First-principles data

Task: estimate the PBEsol+DMFT result for an intermetallic Ni7Zn3(010) slab (space group C2/m) (3.6 Å thick).
Answer: maximum long-time d-shell magnetic moment in the paramagnetic phase 0.461 μ_B, maximum equal-time d-shell moment 1.005 μ_B and mass enhancement m*/m 2.838

Task: estimate the LDA result for Ta2V3Ni (space group R-3m).
Answer: density of states N(E) averaged over approximately E_F ± 0.4 eV 1.165 states/eV per atom

Q: What does r2SCAN+SOC give for B substituting for N in Ti2ZnN (space group P63/mmc) (1 in 8) (remark: doubtful: it includes the strain energy of another functional's geometry)?
A: The energy of substitution is 3.2 eV.

Task: estimate the PET-OMat-S (machine-learned potential) result for a substitutional Fe impurity at the vanadium site in B2 RuV (space group Pm-3m) (sublattice concentration 1/16).
Answer: energy of substitution 0.2 eV

Q: What does r²SCAN give for CaPd2Sn (space group Pmmn)?
A: The a-axis length is 4.602 angstrom, the b-axis length is 6.920 angstrom, the lattice constant c is 5.359 angstrom, the density is 7.232 g/cm3, the nearest-neighbor distance averaged over all atoms is 2.769 angstrom and the minimum atomic pair distance r_min is 2.710 angstrom.

Task: estimate the r2SCAN+D3(BJ)-ATM result for a substitutional Sr impurity at the La site in lanthanum scandium carbide (LaScC) (space group Pmmn) (sublattice concentration 1/12).
Answer: energy of substitution 0.5 eV

Q: What does r²SCAN give for Ti3CrRu4 (space group P4/mmm)?
A: The formation energy is -0.6 eV per atom.

Q: What does vdW-DF2 give for a neutral missing Ca atom (site 2 of 3) in ordered Sr0.25Ca0.75Au (space group P4/mmm) (32-atom simulation cell)?
A: The density of states N(E) averaged over approximately E_F ± 0.4 eV is 0.622 states/eV per atom.

Q: What does GGA-PBEsol give for Hg4SiGe3S4 (space group Cm) (remark: doubtful)?
A: The a-axis length is 10.54 angstrom.

Task: estimate the rVV10 result for calcium manganese iodide (Ca2MnI6) (space group P-31m) (remark: without LO-TO splitting).
Answer: highest optical phonon frequency at Γ 197 cm^-1

Task: estimate the HSE06 result for intermetallic Y2IrNiAl (space group Imm2).
Answer: calculated E_g 0.0 eV

Q: What does r²SCAN give for iridium magnesium cadmium silicide (Ir4MgCd2Si) (space group Amm2)?
A: The density of states N(E) averaged over approximately E_F ± 0.4 eV is 0.370 states/eV per atom and the E_mix (ref. Ir4Cd3Si and Ir4Mg3Si, both I4/mmm) is -10.39 meV atom⁻¹.

Task: estimate the GGA-PBEsol result for C2GePbY6 (space group Fm-3m).
Answer: density of states N(E) averaged over approximately E_F ± 0.4 eV 0.428 states/eV per atom, Hill shear modulus 65.19 GPa, isotropic Young's modulus in the Voigt–Reuss–Hill (VRH) scheme 156.3 GPa, E_mix (ref. Y3GeC and Y3PbC, both Pm-3m) 5.557 meV atom⁻¹, Poisson's ratio (Hill) 0.199 and polycrystalline longitudinal sound velocity 5.268 km s⁻¹

Task: estimate the HSE06 result for As substituting for Te in Rb5NaO2Te (space group P4/mmm) (1 in 4).
Answer: energy of substitution 2.8 eV

Task: estimate the PET-OMAD-S (machine-learned potential) result for a neutral S interstitial in SSiY2 (space group I4_1/amd) (supercell size: 32 atoms, reference: pure elements).
Answer: E_form 0.2 eV

Task: estimate the TM result for a neutral missing S atom (site 2 of 2) in yttrium silver sulfide (YAgS2) (space group C2/m) (32-atom simulation cell).
Answer: calculated width of the largest electronic gap close to E_F 1.638 eV and calculated energy gap between occupied and unoccupied states 1.638 eV

Task: estimate the GGA-PBEsol result for LuO8Sb2Y (space group C2).
Answer: electron band mass 0.36 m0

Q: What does GAM give for an ordered Mg0.25Zn0.75Te(11-20) slab (space group P3m1) (10.8 Å thick)?
A: The conduction band minimum below the vacuum level is 3.3 eV.

Q: What does GAM give for a substitutional Sb impurity at the Te site in MgSe3TeZn3 (space group P3m1) (sublattice concentration 1/4) (remark: doubtful: the moment doesn't fit the electron count, so bands are partly filled on this k-mesh)?
A: The net spin magnetic moment per cell is 0.558 μ_B and the max. atomic spin moment m_s is 0.116 μ_B.

Task: estimate the GGA-PBEsol result for the (10-11) surface plane of scandium iron germanide (ScFe6Ge6) (space group P6/mmm) (3.8 Å thick) (remark: not the ground state).
Answer: density of states N(E) averaged over approximately E_F ± 0.2 eV 0.756 states/eV per atom, near-E_F spin polarization -23.78 % and max. atomic spin moment m_s 2.022 μ_B

Task: estimate the GGA-PBEsol result for the (110) surface of MgScAu2 (space group Fm-3m) (11.7 Å film) (remark: doubtful).
Answer: density of states N(E) averaged over approximately E_F ± 0.2 eV 0.552 states/eV per atom

Task: estimate the r²SCAN result for the (11-20) surface of AgRu (space group R-3m) (9.5 Å film).
Answer: work function φ 4.3 eV

Q: What does GGA-PBEsol give for an AsCuHfSi(100) slab (space group P4/nmm) (5.4 Å thick)?
A: The density of states N(E) averaged over approximately E_F ± 0.2 eV is 0.625 states/eV per atom.

Q: What does HSE06 give for a substitutional Sn impurity at the Cr site in AlB2-type B2Cr (doped with 12.5% tin)?
A: The density of states N(E) averaged over approximately E_F ± 0.4 eV is 0.190 states/eV per atom, the near-E_F spin polarization is 30.97 %, the net spin magnetic moment per cell is 16.7 μ_B and the max. atomic spin moment m_s is 2.649 μ_B.